DFT results

| crystal | symmetry | system | functional | remark | surface energy σ [J/m2] |
|---|---|---|---|---|---|
| Ba$_3$Au$_3$Ag$_2$ | Cmcm | (110) slab, 8.8 Å film | r2SCAN | - | 0.61 |
| Ca$_6$Pd$_2$Ge | P$\bar{6}$2m | (10$\bar{1}$0) slab, 6.7 Å film | optB88-vdW | doubtful: it includes the strain energy of another functional's geometry | 0.69 |